Calculated properties

Task: estimate the ωB97M-V/SMD//B3LYP-D4 with no outer waters result for aqueous complex formation ([Ru(H$_{2}$O)$_{6}$]^2+ + C$_{2}$H$_{4}$NO$_{2}$^- = [Ru(C$_{2}$H$_{4}$NO$_{2}$)(H$_{2}$O)$_{4}$]^+ + 2 H$_{2}$O) (ligand, in any protonation state: glycinate) (remark: this method missed its lab check; the method's mean absolute error on like measurements is 8.1 log units).
Answer: log₁₀ K$_{bind}$ (25 °C) 18.6 and standard Gibbs free energy change for the reaction at 25 °C -106.4 kJ/mol

Q: What does ωB97M-V/C-PCM//B3LYP-D4 with no outer waters give for the aqueous-phase conversion of [Al(H$_{2}$O)$_{6}$]³⁺ to [Al(SO$_{4}$)(H$_{2}$O)$_{5}$]⁺ by uptake of SO$_{4}$²⁻ and loss of H$_{2}$O (ligand, in any protonation state: sulfate) (remark: the same calculation in ωB97M-V/SMD missed its lab check)?
A: The log₁₀ K$_{bind}$ (25 °C) is 28.1.

Task: estimate the ωB97M-V/SMD//B3LYP-D4 with 12 explicit outer waters result for the aqueous-phase conversion of [In(H$_{2}$O)$_{6}$]³⁺ to [In(HCO$_{3}$)(OH)(H$_{2}$O)$_{4}$]⁺ by uptake of CO$_{3}$²⁻ and loss of H$_{2}$O (ligand, in any protonation state: carbonate) (remark: this method missed its lab check; the method's mean absolute error on like measurements is 1.8 log units).
Answer: log₁₀ K$_{bind}$ (25 °C) 12.1 and standard Gibbs free energy change for the reaction at 25 °C -69.3 kJ/mol

Q: What does PBE0-D3(BJ)/SMD//B3LYP-D4 with 12 explicit outer waters give for the ligand substitution [Ru(H$_{2}$O)$_{6}$]²⁺ + C$_{2}$H$_{8}$N$_{2}$ ⇄ [Ru(C$_{2}$H$_{8}$N$_{2}$)(H$_{2}$O)$_{4}$]²⁺ + 2 H$_{2}$O in aqueous medium (ligand, in any protonation state: ethylenediamine) (remark: the same calculation in ωB97M-V/SMD missed its lab check; the method's mean absolute error on like measurements is 2.2 log units; a structure keeps a stray imaginary mode)?
A: The log₁₀ K$_{bind}$ (25 °C) is 21.0.

Q: What does ωB97M-V/SMD//B3LYP-D4 with 12 explicit outer waters give for the aqueous equilibrium [Co(H2O)6]²⁺ + C4H4NO2⁻ ⇌ [Co(C4H4NO2)(H2O)5]⁺ + H2O (ligand, in any protonation state: succinimidate) (remark: this method missed its lab check; the method's mean absolute error on like measurements is 1.8 log units; a structure keeps a stray imaginary mode)?
A: The log₁₀ K$_{bind}$ (25 °C) is 7.4 and the standard Gibbs free energy change for the reaction at 25 °C is -42.4 kJ/mol.

Q: What does PBE0-D3(BJ)/SMD//B3LYP-D4 with no outer waters give for the aqueous equilibrium [ZnCl2(H2O)2] + Cl⁻ ⇌ [ZnCl3(H2O)]⁻ + H2O (remark: the same calculation in ωB97M-V/SMD missed its lab check; the method's mean absolute error on like measurements is 8.8 log units)?
A: The log₁₀ K$_{bind}$ (25 °C) is 8.9.

Task: estimate the PBE0-D3(BJ)/SMD//B3LYP-D4 with no outer waters result for the substitution of C$_{2}$H$_{3}$N$_{3}$ for H$_{2}$O in aqueous [Cu(H$_{2}$O)$_{6}$]²⁺ to form [Cu(C$_{2}$H$_{3}$N$_{3}$)(H$_{2}$O)$_{5}$]²⁺ (ligand, in any protonation state: 1,2,4-triazole) (remark: the same calculation in ωB97M-V/SMD missed its lab check; the method's mean absolute error on like measurements is 8.8 log units).
Answer: log₁₀ K$_{bind}$ (25 °C) 4.2

Task: estimate the LC-ωPBE-D3(BJ)/SMD//B3LYP-D4 with no outer waters result for the ligand exchange reaction [Cr(H$_{2}$O)$_{6}$]³⁺ + H$_{3}$SiO$_{4}$⁻ → [Cr(H$_{3}$SiO$_{4}$)(H$_{2}$O)$_{5}$]²⁺ + H$_{2}$O in water (ligand, in any protonation state: silicate) (remark: the same calculation in ωB97M-V/SMD missed its lab check; the method's mean absolute error on like measurements is 8.8 log units).
Answer: log₁₀ K$_{bind}$ (25 °C) 20.8

Q: What does ωB97M-V/SMD//B3LYP-D4 with 12 explicit outer waters give for [Ru(NH$_{2}$OH)$_{2}$(H$_{2}$O)$_{4}$]³⁺ + NH$_{2}$OH ⇌ [Ru(NH$_{2}$OH)$_{3}$(H$_{2}$O)$_{3}$]³⁺ + H$_{2}$O in water (ligand, in any protonation state: hydroxylamine) (remark: this method missed its lab check; the method's mean absolute error on like measurements is 1.8 log units)?
A: The log₁₀ K$_{bind}$ (25 °C) is 5.7 and the standard Gibbs free energy change for the reaction at 25 °C is -32.6 kJ/mol.

Q: What does LC-ωPBE-D3(BJ)/SMD//B3LYP-D4 with no outer waters give for the aqueous equilibrium [Ga(H2O)6]³⁺ + C4H5NO4²⁻ ⇌ [Ga(C4H5NO4)(H2O)3]⁺ + 3 H2O (ligand, in any protonation state: iminodiacetate) (remark: the same calculation in ωB97M-V/SMD missed its lab check; the method's mean absolute error on like measurements is 8.8 log units)?
A: The log₁₀ K$_{bind}$ (25 °C) is 36.1.

Q: What does ωB97M-V/SMD//B3LYP-D4 with 12 explicit outer waters plus a DLPNO-CCSD(T) correction found without them give for [Co(H$_{2}$O)$_{6}$]³⁺ + NH$_{3}$ ⇌ [Co(NH$_{3}$)(H$_{2}$O)$_{5}$]³⁺ + H$_{2}$O in water (remark: the same calculation in ωB97M-V/SMD missed its lab check; the method's mean absolute error on like measurements is 2.3 log units)?
A: The log₁₀ K$_{bind}$ (25 °C) is 10.6.

Q: What does r2SCAN-D4/SMD//B3LYP-D4 with no outer waters give for the reaction [Bi(H$_{2}$O)$_{8}$]³⁺ + C$_{2}$H$_{2}$N$_{3}$⁻ ⇌ [Bi(C$_{2}$H$_{3}$N$_{3}$)(OH)(H$_{2}$O)$_{4}$]²⁺ + 3 H$_{2}$O in aqueous solution (ligand, in any protonation state: 1,2,4-triazole) (remark: the same calculation in ωB97M-V/SMD missed its lab check; the method's mean absolute error on like measurements is 8.8 log units)?
A: The log₁₀ K$_{bind}$ (25 °C) is 15.7.